Computed values

crystal	space group	method	ΔH_mix relative to ZnSe (F-43m) and MgSe (F-43m) [meV/atom]
tetragonal ordered Mg0.5Zn0.5Se	P-4m2, #115	PBE+D3(BJ)	11.98